Simulation summary

r2SCAN gives Cu2GeSSe2 (Cmc21) a volume of 20.4 A^3/atom.
HSE06 predicts that Na2Sr2ZnHgBi2 (P-4m2, No. 115) (superlattice, 3/3 stacking) has a formation energy of -0.57 eV atom⁻¹.
PBEsol gives AgCuAuInBi2 (Pmm2, No. 25) (superlattice, 1/1 stacking) a volume of 23.2 A^3/atom.
r2SCAN predicts that Ca2SnPbAsP (P4mm, No. 99) (superlattice, 1/1 stacking) has a volume of 27.3 A^3/atom.
rVV10 gives NbSeS (R3m, No. 160) (superlattice, 4/4 stacking) a volume of 21.3 A^3/atom.
PET-OMat-S (machine-learned potential) predicts that HfVNi2Ge2 (Pmm2) (1 + 1 superlattice) has a Voigt–Reuss–Hill shear modulus of 74.18 GPa, a modulus of elasticity (Hill average) of 191.0 GPa, a VRH Poisson's ratio of 0.287, a longitudinal wave velocity of the polycrystalline aggregate of 5.117 km/s, a transverse sound velocity v_t of the polycrystalline aggregate of 2.796 km/s and a Debye temperature from elastic constants of 382.0 K.
LDA predicts that AgGaSeS (Pmm2, No. 25) (superlattice, 1/1 stacking) has a bulk modulus of 73 GPa.
r2SCAN gives MgZn3Hg2TeSSe4 (Cm) (2 + 2 superlattice) a calculated band-gap energy of 0.78 eV.
PBEsol+DMFT predicts that CoPd3 (I4/mmm, No. 139) has a largest long-lived d-shell local moment in the paramagnetic state of 1.928 μ_B and a highest instantaneous on-site magnetic moment of the d electrons of 2.014 μ_B.
r2SCAN predicts that Hf3Zr3PtPd (R3, No. 146) (superlattice, 1/1 stacking) has a formation energy of -0.43 eV atom⁻¹.
MS2 predicts that ZrTiGe2O8 (I-4m2, No. 119) (superlattice, 1/1 stacking) (remark: doubtful: it includes the strain energy of another functional's geometry) has a formation energy of -2.48 eV atom⁻¹.
PET-OMat-S (machine-learned potential) predicts that CoPdNi6Ge4 (P4mm, No. 99) (superlattice, 1/1 stacking) has a formation energy of -0.28 eV atom⁻¹.